We ran r2SCAN meta-GGA on ZrTiCuZn intermetallic (space group Pma2, orthorhombic) and found that its Zr local moment is 0.19 Bohr magnetons, its Ti local moment is 0.54 Bohr magnetons and its Cu local moment is 0.07 Bohr magnetons.
When Ni2MnGe (space group Cmcm) is calculated with r2SCAN meta-GGA, the Ni local moment is 0.30 Bohr magnetons, the Mn local moment is 3.80 Bohr magnetons and the Ge local moment is -0.04 Bohr magnetons.
When Co8Rh intermetallic (space group I4/mmm, tetragonal) is calculated with r2SCAN meta-GGA, the Rh local moment is 0.85 Bohr magnetons.
When KReBr6 (potassium rhenium bromide) (space group C2/c, monoclinic) is calculated with r²SCAN+rVV10, the Re local moment is 1.41 Bohr magnetons.
We ran r2SCAN meta-GGA on MnCoGe4 (space group I4/m) and found that its Co local moment is 0.79 Bohr magnetons.
When Mn2FeRu intermetallic (space group P4mm, tetragonal) is calculated with r2SCAN meta-GGA, the Fe local moment is 3.00 Bohr magnetons and the Ru local moment is 0.43 Bohr magnetons.
When NaMgVCl6 (sodium magnesium vanadium chloride) (space group P-31c, trigonal) is calculated with r²SCAN+U, the V local moment is 1.76 Bohr magnetons.
When CsNpSnSe3 (cesium neptunium tin selenide) (space group P21/m, monoclinic) is calculated with r²SCAN+rVV10, the Np local moment is 3.72 Bohr magnetons.
When NaPa2UO8 (sodium protactinium uranium oxide) (space group F222, orthorhombic) is calculated with r2SCAN meta-GGA, the U local moment is 0.88 Bohr magnetons.
When Ni5Pd12Pt intermetallic (space group C2/m, monoclinic) is calculated with r2SCAN meta-GGA, the Pt local moment is 0.36 Bohr magnetons.
We ran r2SCAN meta-GGA on NiCoCr4S8 (space group F-43m) and found that its Ni local moment is -1.33 Bohr magnetons, its Co local moment is -2.28 Bohr magnetons and its Cr local moment is 2.67 Bohr magnetons.
We ran r²SCAN+U+rVV10 on MnH2Cl6 (space group C2/c) and found that its Mn local moment is 3.03 Bohr magnetons.